Simulation summary

InGaZnO4 (amorphous, low density, 5.53 g/cm³), In atom (bonded to 5 O; to 6 O without the defect; 2.58 Å from the defect) at an O vacancy holding one H (charge -1; as H on metal; the missing O was bonded to 2 In, 1 Ga and 1 Zn; nearest metals Zn at 1.9 Å, Ga at 2.0 Å, In at 2.6 Å, In at 2.8 Å and Ga at 3.2 Å) by LAK on r²SCAN geometries (remark: such values missed their lab check, which had only other elements; a learned potential made the glass; metals trap two of the electrons, and in HSE06 such forms are almost never as stable as charge +1) -> C_Q(¹¹⁵In) 231 MHz